{"compound": "WONI", "space_group": "Pnma", "method": "G0W0 with spin-orbit coupling", "computed VBM–CBM gap [eV]": 1.10}
{"compound": "GaAl4P5", "space_group": "Cmc21", "method": "HSE06", "computed VBM–CBM gap [eV]": 2.50}
{"compound": "Sc₈N₇", "space_group": "P-3m1", "method": "r2SCAN", "computed VBM–CBM gap [eV]": 0.00}
{"compound": "SrFe₂O₄", "space_group": "P2₁/c", "method": "HSE06", "computed VBM–CBM gap [eV]": 4.32}
{"compound": "Zn₂SnGeN₄", "space_group": "Pc", "method": "r2SCANh", "computed VBM–CBM gap [eV]": 2.06}
{"compound": "NaCa2Ni2V2O8(AsO4)", "space_group": "P21/c", "method": "r2SCAN+U", "computed VBM–CBM gap [eV]": 3.09}
{"compound": "TiSF", "space_group": "Pmmn", "method": "r2SCAN+rVV10", "computed VBM–CBM gap [eV]": 0.30}
{"compound": "SrBi2Nb8O8F32", "space_group": "P2", "method": "r2SCANh", "computed VBM–CBM gap [eV]": 5.75}
{"compound": "KBC₅", "space_group": "Pmm2", "method": "HSE06", "computed VBM–CBM gap [eV]": 0.30}
{"compound": "AgMg2ScS4", "space_group": "I4/mmm", "method": "HSE06", "computed VBM–CBM gap [eV]": 0.99}
{"compound": "NaNb₂CN₂", "space_group": "P6₃/mmc", "method": "r2SCAN", "computed VBM–CBM gap [eV]": 0.00}
{"compound": "MgGaF₃", "space_group": "P4mm", "method": "r2SCAN", "computed VBM–CBM gap [eV]": 3.93}
{"compound": "Ra2AuP", "space_group": "Fm-3m", "method": "r2SCAN", "computed VBM–CBM gap [eV]": 0.99}
{"compound": "AlSnAsO₆", "space_group": "P312", "method": "r2SCAN", "computed VBM–CBM gap [eV]": 2.41}
{"compound": "Te₃O₈", "space_group": "C2", "method": "HSE06", "computed VBM–CBM gap [eV]": 2.69}
{"compound": "titanium triselenide", "space_group": "P2₁/m", "method": "HSE06", "computed VBM–CBM gap [eV]": 0.51}
{"compound": "CaMo₅O₈", "space_group": "P2₁/c", "method": "r2SCAN", "computed VBM–CBM gap [eV]": 0.27}
{"compound": "Tl₄Ge₈S₃", "space_group": "P-3m1", "system": "start: r²SCAN", "method": "GW (G₀W₀@r2SCAN)", "computed VBM–CBM gap [eV]": 0.82}
{"compound": "barium digermanate", "space_group": "Cmce", "method": "HSE06", "computed VBM–CBM gap [eV]": 3.91}
{"compound": "CH2O2F2·HF", "space_group": "P-1", "method": "r2SCAN0", "computed VBM–CBM gap [eV]": 10.69}
{"compound": "Cs₂CuSbSe₄", "space_group": "Fddd", "method": "HSE06", "computed VBM–CBM gap [eV]": 1.60}
{"compound": "AlGe8Sb", "space_group": "Imm2", "method": "HSE06", "computed VBM–CBM gap [eV]": 0.64}
{"compound": "TlBaPbBiAsF₅", "space_group": "Pmn2₁", "method": "rev-vdW-DF2", "computed VBM–CBM gap [eV]": 0.45}
{"compound": "LaYW2N6", "space_group": "Pc", "method": "r2SCANh", "computed VBM–CBM gap [eV]": 1.95}
{"compound": "Ti₂NbFe₂NiAs₃", "space_group": "I-4m2", "method": "HSE06", "computed VBM–CBM gap [eV]": 1.34}
{"compound": "diindium trisulfide", "space_group": "I4₁/amd", "method": "HSE06", "computed VBM–CBM gap [eV]": 1.87, "experimental value": "band gap = 2.0 eV (β)"}
{"compound": "Mg₂CdTe₃", "space_group": "P4₂/mmc", "method": "HSE06", "computed VBM–CBM gap [eV]": 2.37}
{"compound": "Li₅Ta₃O₁₀", "space_group": "P-1", "method": "HSE06", "computed VBM–CBM gap [eV]": 5.50}
{"compound": "SrCuBSe₃", "space_group": "P2₁", "method": "HSE06", "computed VBM–CBM gap [eV]": 3.01}
{"compound": "Ti₆O₉(BO₃)N", "space_group": "P-6", "method": "DD-RSH-CAM", "computed VBM–CBM gap [eV]": 3.44}
{"compound": "neodymium zirconium oxide", "space_group": "Fd-3m", "method": "HSE06", "remark": "4f levels left out", "computed VBM–CBM gap [eV]": 5.12}
{"compound": "SbNOF₆", "space_group": "P2₁", "method": "HSE06", "computed VBM–CBM gap [eV]": 5.10}